DFT results

## oxidative addition PtCl2(CO)(g) + SiHCl3(g) → PtH(SiCl3)Cl2(CO)(g)
PW6B95-D3(BJ)//ωB97X-D3(BJ) results
remark: the same calculation in ωB97M-V missed its lab check on activation energies
enthalpy of the singlet transition state relative to the separated reactants at 298 K: -33.6 kJ mol⁻¹

## B-O bond cleavage in the borosilicate glass cluster model B(OH)F-OSi(OH)3 by two HF molecules in aqueous solution, 3 further explicit waters, etchant at 1 mol/L, its parts already together, associative path
LC-ωPBE-D3(BJ)/SMD//B3LYP-D4 results
remark: this method missed its lab check; rough, as its top isn't a saddle; a lower path may exist
ΔG‡ at 25 °C (maximum rise in G from the reactants or any prior minimum): 47.5 kJ mol⁻¹
log₁₀(k_TST/s⁻¹) per bond (25 °C, [preassociated etchant] = 1 M): 4.5

## V2AlC (#194), interstitial B, most stable site, B next to 3 Al and 3 V, B taken from α-rhombohedral B
r²SCAN results
remark: not checked against measurements
energy of solution ΔE_sol (ZPE not included): 1.82 eV

## Si(110) with every top Si atom bearing a single H, etch step (*Si)Si(OH)3 + OH(g) → *Si• + Si(OH)4(g) (OH• breaking the last Si-Si back bond; once the site has reacted with 2 H2O), 1.25 nm² cell
r2SCAN+rVV10 results
zero-point energy correction to the reaction energy, from separated reactants to separated products: 0.13 eV

## rock-salt MgO, complex formed by Mg-site Na and Mg-site Li, charge -1, spin 1/2, about Cs symmetry
r2SCAN on HSE06 geometries results
remark: HSE06, which gave the structure, may spread the hole too far
net unpaired spin on all lithium atoms combined: 0.00 electrons
net unpaired spin on all magnesium atoms combined: -0.02 electrons
net unpaired spin on all sodium atoms combined: 0.00 electrons
net unpaired spin on all oxygen atoms combined: 1.02 electrons

## Ni2Al3 (#164), Li diffusing by the vacancy mechanism, on Ni's site, paired with a vacancy of Ni
r²SCAN results
remark: not checked against measurements; the whole cell distorts, so it may depend on the cell's size; activation energies built on it missed their lab check
Em (3D): 2.67 eV
highest transition-state energy among the impurity hops, referenced to the ground-state impurity–vacancy complex: 1.45 eV

## amorphous gallium-zinc oxide (1:1 Ga:Zn), Zn atom (bonded to 4 O; 3.87 Å from the defect) at an O vacancy (charge 0; the missing O was bonded to 1 Ga and 3 Zn; nearest metals Zn at 1.5 Å, Zn at 1.6 Å, Zn at 1.9 Å, Ga at 1.9 Å and Zn at 3.7 Å)
r²SCAN results
remark: not checked against measurements; a learned potential made the glass; with the core hole its sign may differ
ΔEB(Zn 1s, initial state) with respect to the pristine-film Zn average: -0.27 eV
initial-state Zn 1s core-level binding energy shift relative to the same atom in the defect-free structure: -0.05 eV

## zinc-blende CdTe (F-43m), Ge on Cd's site, net spin 1 μB at charge +1 and 0 μB at charge 0
r2SCAN + one-dimensional multiphonon theory with HSE06 coupling results
remark: other routes probably dominate; depends on where the coupling is taken; such values missed their lab check badly, and real capture can be far faster
direct NMP hole capture cross section, 300 K, charge state 0: 1.4e-18 cm²

## bare InP(110), etch step (*P)2(*PF)InF → the surface without it + InF(g) (InF leaving; once the site has reacted with 1 F2), 1.47 nm² cell
r2SCAN+rVV10 results
remark: the saddle covers only part of the step
length of the shortest of 3 scissile In-P bonds in the transition-state geometry: 2.65 Å
In–P separation at the saddle point (longest of 3 bonds broken in the reaction): 3.07 Å
lower bound on the barrier's imaginary frequency along the reaction coordinate at the transition state: 67 cm^-1

## reaction Ir(CH2CHCHCH2)(Cp)* → Ir(CH2CHCHCH2)* + (Cp)* on Ir(111) precovered with 1.9 (Cp) per nm², 1.61 nm² cell
harmonic transition-state theory on rev-vdW-DF2 results
remark: this method missed its lab check on clean surfaces' barriers; the layer has a lower arrangement that the search missed; DFT didn't follow the whole path; may be too fast, as any rise to the separated fragments isn't counted
lg(k_fwd/s⁻¹) at 200 °C: 2.5
lg(k_fwd/s⁻¹) at 300 °C: 4.4
lg(k_fwd/s⁻¹) at 400 °C: 5.7

## the aqueous cleavage of the Si-N bond of SiF3-N(SiH3)2 (a cluster model of silicon nitride) by HF2⁻, 6 further explicit waters, etchant at 1 mol/L, associative path
B3LYP-D4/C-PCM results
remark: this method missed its lab check; rough, as its top isn't a saddle; ωB97M-V's Si-N barriers are far below those from measured etch rates
free energy difference at 25 °C between the two points that fix the ωB97M-V barrier (upper minus lower): 33.0 kJ mol⁻¹

## SrZrO3 (perovskite) with vacancy concentrations of 1/8 V_Zr and 2/8 V_O per formula unit, lowest arrangement found, stress-free, space group P1
r2SCAN+rVV10 results
remark: not checked against measurements; the perovskite cell is partly reconstructed
O contribution to the valence band maximum: 0.90
Sr contribution to the valence band maximum: 0.06
Zr contribution to the conduction band minimum: 0.83
Sr contribution to the conduction band minimum: 0.11
O contribution to the conduction band minimum: 0.06